First-principles data

rev-vdW-DF2//PBE0-D3(BJ) gives the gas-phase reaction SiH3N(CH3)2 → SiHN(CH3)2 + H2 (remark: the same calculation in ωB97M-V missed its lab check on main-group barriers) a one-step enthalpy of activation, 298 K of 224.1 kJ/mol.

PBE0-D3(BJ)//ωB97X-D3(BJ) gives the gas-phase protolysis RuCp2 + N2H4 → Ru(NH2NH)Cp + CpH (remark: the same calculation in ωB97M-V missed its lab check on activation energies; the saddle lies below the separated products; part of the path wasn't followed, so the barrier may be higher) a ΔH‡ (298 K, singlet path, vs. separated reactants) of 175.2 kJ/mol.

PBE0-D3(BJ) predicts that the gas-phase reaction BiH2(NEtMe) → BiH3 + MeN=CHMe (remark: not checked against measurements) has a Δ‡H at 298 K (one step) of 235.3 kJ/mol and a Δ‡S (one step, 298 K, 1 bar) of -5 J/(mol K).

r²SCAN-D4//PBE0-D3(BJ) gives the gas-phase reaction PH2(OtBu) → PH2(OH) + Me2C=CH2 (remark: not checked against measurements) a Δ‡H at 298 K (one step) of 188.6 kJ/mol.

r²SCAN-D4//PBE0-D3(BJ) gives the gas-phase reaction P(OMe)3 + H2O → P(OH)(OMe)2 + MeOH (remark: not checked against measurements; the barrier from the reactants' complex may be much higher) an enthalpy of activation at 298 K (one step, relative to separated reactants) of 137.3 kJ/mol.

ωB97M-V//PBE0-D3(BJ) gives the gas-phase reaction Al(C2H5)I2 → AlHI2 + C2H4 (remark: this method missed its lab check on main-group barriers) a one-step enthalpy of activation, 298 K of 146.0 kJ/mol.

PBE0-D3(BJ)//ωB97X-D3(BJ) predicts that the gas-phase reaction WCl5 + SiH(OSiH3)3 → WHCl4 + SiCl(OSiH3)3 (second reactant: a molecular model of a hydride; surface modeled: silica) (remark: not checked against measurements; strong spin-orbit coupling is left out) has an activation enthalpy at 298 K relative to the separated reactants on the doublet surface of 30.1 kJ/mol.

PW6B95-D3(BJ)//ωB97X-D3(BJ) predicts that the vapor-phase conversion of HfCl4 and SiH2I2 into HfCl3I and SiH2ClI by exchange of ligands (remark: not checked against measurements) has a ΔH‡ (298 K, singlet path, vs. separated reactants) of 69.3 kJ/mol.

CCSD(T)//PBE0-D3(BJ) gives the gas-phase reaction Al(C2H5)Br2 → AlHBr2 + C2H4 (remark: the same calculation in ωB97M-V missed its lab check on main-group barriers) a one-step enthalpy of activation, 298 K of 154.3 kJ/mol.

ωB97M-V//ωB97X-D3(BJ) gives the gas-phase reaction Si(CH3)3(OCH3) + cyclo[OSiH2OSiH2] → Si(CH3)3(OSiH2OSiH2OCH3) (second reactant: a molecular model of a siloxane ring of two Si; surface modeled: silica) (remark: not checked against measurements) a ΔH‡ (298 K, singlet path, vs. separated reactants) of 22.4 kJ/mol.

PBE0-D3(BJ) predicts that the gas-phase reaction HfEtCl3 → HfHCl3 + C2H4 (remark: not checked against measurements; the saddle lies below the separated products) has a Δ‡H at 298 K (one step) of 131.9 kJ/mol and a Δ‡S (one step, 298 K, 1 bar) of -19 J/(mol K).

ωB97M(2)//PBE0-D3(BJ) gives the gas-phase reaction AuMe3(PMe3) + HF → AuMe2F(PMe3) + CH4 (remark: not checked against measurements; the barrier from the reactants' complex may be much higher) an enthalpy of activation at 298 K (one step, relative to separated reactants) of 63.0 kJ/mol.

ωB97M-V//PBE0-D3(BJ) predicts that the gas-phase reaction Sc(iPr)3 → ScH(iPr)2 + propene (remark: not checked against measurements; the saddle lies below the separated products) has a Δ‡H at 298 K (one step) of 68.8 kJ/mol, a single-step barrier height in Gibbs free energy at 298 K and 1 bar of 72 kJ/mol, a single-step barrier height in Gibbs free energy at 500 K and 1 bar of 74 kJ/mol and a single-step barrier height in Gibbs free energy at 700 K and 1 bar of 77 kJ/mol.

CCSD(T)//PBE0-D3(BJ) gives the gas-phase reaction BiMe3 + H2O → BiMe2(OH) + CH4 (remark: not checked against measurements; the barrier from the reactants' complex may be much higher) an enthalpy of activation at 298 K (one step, relative to separated reactants) of 162.6 kJ/mol.

ωB97M-V//PBE0-D3(BJ) gives the gas-phase reaction SiF2(CH3)2 → SiF(CH2)(CH3) + HF (remark: this method missed its lab check on main-group barriers; the saddle lies below the separated products) a one-step enthalpy of activation, 298 K of 362.0 kJ/mol.

PBE0-D3(BJ)//ωB97X-D3(BJ) gives the gas-phase reaction HfCl4 + SiH(NH2)3 → HfHCl3 + SiCl(NH2)3 (second reactant: a molecular model of a hydride on nitride; surface modeled: silicon nitride) (remark: not checked against measurements; the saddle lies below the separated products; another of the model's groups binds in the highest saddle, which may lie too low; a lower saddle may exist) a ΔH‡ (298 K, singlet path, vs. separated reactants) of -6.3 kJ/mol.

PW6B95-D3(BJ)//ωB97X-D3(BJ) predicts that the formation of CpNiH and CH2CHCH2SiH2SiH3 from CpNi(allyl) and Si2H6 by gas-phase ligand exchange (remark: not checked against measurements; the saddle lies below the separated products; part of the path wasn't followed, so the barrier may be higher) has a ΔH‡ (298 K, singlet path, vs. separated reactants) of 94.7 kJ/mol.

PBE0-D3(BJ)//ωB97X-D3(BJ) predicts that the gas-phase reaction CH3CH2OH + cyclo[NHSiH2NHSiH2] → CH3CH2OSiH2NHSiH2NH2 (second reactant: a molecular model of a silazane ring of two Si; surface modeled: silicon nitride) (remark: not checked against measurements; a structure keeps a stray imaginary mode) has a ΔH‡ (298 K, singlet path, vs. separated reactants) of 23.5 kJ/mol.

PBE0-D3(BJ)//ωB97X-D3(BJ) (ωB97X-V for some structures) gives the gas-phase addition WOF4 + H2O → W(OH)2F4 (remark: not checked against measurements) a ΔH‡ (298 K, singlet path, vs. separated reactants) of 60.6 kJ/mol.

PW6B95-D3(BJ)//ωB97X-D3(BJ) predicts that the bimolecular gas-phase addition step H2O + MoOCl4 → Mo(OH)2Cl4 (remark: not checked against measurements) has a ΔH‡ (298 K, singlet path, vs. separated reactants) of 114.0 kJ/mol.

r²SCAN-D4//ωB97X-D3(BJ) gives the vapor-phase conversion of Ga(CH3)3 and BCl3 into Ga(CH3)2Cl and BCl2CH3 by exchange of ligands (remark: not checked against measurements) a ΔH‡ (298 K, singlet path, vs. separated reactants) of 14.4 kJ/mol.

ωB97M-V//PBE0-D3(BJ) predicts that the gas-phase reaction SiMe3(NHSiMe3) + H2O → SiMe3(OH) + SiMe3(NH2) (remark: not checked against measurements; the barrier from the reactants' complex may be much higher) has an enthalpy of activation at 298 K (one step, relative to separated reactants) of 109.8 kJ/mol, an apparent Gibbs free energy barrier of the single step at 298 K and 1 bar, relative to infinitely separated reactants of 159 kJ/mol, an apparent Gibbs free energy barrier of the single step at 500 K and 1 bar, relative to infinitely separated reactants of 193 kJ/mol and an apparent Gibbs free energy barrier of the single step at 700 K and 1 bar, relative to infinitely separated reactants of 227 kJ/mol.

ωB97M-V//PBE0-D3(BJ) predicts that the gas-phase reaction IrF3 + H2 → IrHF2 + HF (remark: not checked against measurements; oxidative addition wasn't searched) has an enthalpy of activation at 298 K (one step, relative to separated reactants) of 11.7 kJ/mol, an apparent Gibbs free energy barrier of the single step at 298 K and 1 bar, relative to infinitely separated reactants of 47 kJ/mol, an apparent Gibbs free energy barrier of the single step at 500 K and 1 bar, relative to infinitely separated reactants of 72 kJ/mol and an apparent Gibbs free energy barrier of the single step at 700 K and 1 bar, relative to infinitely separated reactants of 98 kJ/mol.

PBE0-D3(BJ)//ωB97X-D3(BJ) predicts that the gas-phase reaction SiCl(CH3)3 + HOSiH2OSiH2OH → Si(CH3)3(OSiH2OSiH2OH) + HCl (second reactant: a molecular model of a pair of neighbouring silanols; surface modeled: silica) (remark: not checked against measurements; a proton relay through the neighboring OH wasn't searched, and can be far lower) has a ΔH‡ (298 K, singlet path, vs. separated reactants) of 79.6 kJ/mol.

PBE0-D3(BJ)//ωB97X-D3(BJ) gives the vapor-phase conversion of RhCl(CO)2 into RhH(CH3O)Cl(CO)2 via CH3OH oxidative addition (remark: the same calculation in ωB97M-V missed its lab check on activation energies) a ΔH‡ (298 K, singlet path, vs. separated reactants) of 73.4 kJ/mol.

r²SCAN+rVV10//PBE0-D3(BJ) predicts that the gas-phase reaction SiH2I2 → SiI2 + H2 (remark: the same calculation in ωB97M-V missed its lab check on main-group barriers) has a one-step enthalpy of activation, 298 K of 246.3 kJ/mol.

ωB97M-V//PBE0-D3(BJ) gives the gas-phase reaction SnH3(hmds) → SnH2 + SiMe3(NHSiMe3) (hmds: bis(trimethylsilyl)amido) (remark: not checked against measurements) a Δ‡H at 298 K (one step) of 203.4 kJ/mol, a single-step barrier height in Gibbs free energy at 298 K and 1 bar of 204 kJ/mol, a single-step barrier height in Gibbs free energy at 500 K and 1 bar of 205 kJ/mol and a single-step barrier height in Gibbs free energy at 700 K and 1 bar of 206 kJ/mol.

CCSD(T)//ωB97X-D3(BJ) predicts that the gas-phase ligand exchange GeCl4 + Al(CH3)3 → GeCl3CH3 + Al(CH3)2Cl (remark: not checked against measurements; its basis overbinds saddles with such heavy atoms, so the barrier is probably too low) has a ΔH‡ (298 K, singlet path, vs. separated reactants) of 51.8 kJ/mol.

ωB97M-V//ωB97X-D3(BJ) gives the reaction of AlCl3 with HI to form AlCl2I and HCl in the gas phase (remark: this method missed its lab check on activation energies; the saddle lies below the separated products) a ΔH‡ (298 K, singlet path, vs. separated reactants) of 3.3 kJ/mol.

ωB97M-V//ωB97X-D3(BJ) predicts that the gas-phase protolysis Zn(C2H5)2 + HN(CH3)2 → Zn(N(CH3)2)(C2H5) + C2H6 (remark: this method missed its lab check on activation energies) has a ΔH‡ (298 K, singlet path, vs. separated reactants) of 92.2 kJ/mol.

ωB97M-V//ωB97X-D3(BJ) gives the abstraction GeCl4(g) + H(g) → GeCl3(g) + HCl(g) (remark: this method missed its lab check on activation energies) an activation enthalpy at 298 K relative to the separated reactants on the doublet surface of 43.8 kJ/mol.

ωB97M(2)//PBE0-D3(BJ) predicts that the gas-phase reaction PtMe2(cod) + NH3 → PtMe(NH2)(cod) + CH4 (cod: 1,5-cyclooctadiene) (remark: not checked against measurements; the barrier from the reactants' complex may be much higher) has an enthalpy of activation at 298 K (one step, relative to separated reactants) of 156.1 kJ/mol.